Calculated properties

formula & space group & method & result \\
\hline
La2RhPd3Sn4 & P-4m2 & r2SCAN & electronic DOS at the Fermi energy 0.60 per eV per atom \\
SmCuIn & P$\bar{6}$2m & r2SCAN & 11 component of the elastic stiffness tensor in Voigt notation 123 GPa; 12 component of the elastic stiffness tensor in Voigt notation 35.0 GPa; 13 component of the elastic stiffness tensor in Voigt notation 76.7 GPa; 33 component of the elastic stiffness tensor in Voigt notation 87.5 GPa; 44 component of the elastic stiffness tensor in Voigt notation 55.1 GPa \\
LuCu$_{4}$Al$_{8}$ & I4/mmm & r2SCAN & electronic DOS at the Fermi energy 0.26 per eV per atom \\
VZn$_{3}$Ga$_{3}$ & R$\bar{3}$m & r2SCAN & shortest V–Ga bond length 2.64 Å; NN Zn–Zn separation 2.64 Å \\
Cr$_{2}$Zn$_{2}$Al$_{7}$ & C2/m & r2SCAN & 46 component of the elastic stiffness tensor in Voigt notation 3.4 GPa \\
ScSe & P6$_{3}$/mmc & r2SCAN & formation energy per atom -1.81 eV per atom \\
Ca$_{3}$Cu$_{6}$Sn$_{5}$ & Immm & r2SCAN & volume 19.9 Å³/atom \\
BaPd$_{5}$Ga$_{2}$ & Immm & r2SCAN & principal component of the electric field gradient at the barium site 7.01 ×10²¹ V/m²; EFG asymmetry (Ba) 0.09; absolute value of the nuclear quadrupole coupling constant of barium 40.0 MHz; highest Ba NQR frequency 20.0 MHz; principal component of the electric field gradient at the gallium site -4.42 ×10²¹ V/m²; EFG asymmetry (Ga) 0.84 \\